Compound	Case	Functional	Remark	Harmonic wavenumber [cm-1]	Harmonic wavenumber with D in place of H [cm-1]
hydroxylated α-cristobalite SiO$_{2}$(101) (single silanols, 4.9 OH/nm²)	band of the Si-O stretch of OH bonded to Hf and Si (one mode per cell) at the reacting site after the step O-H* + Hf(OMe)4 → O-Hf(OMe)3* + MeOH, cell area 1.6 nm²	r2SCAN+rVV10	such values missed their lab check in r2SCAN+rVV10; the product may have lower forms	853	857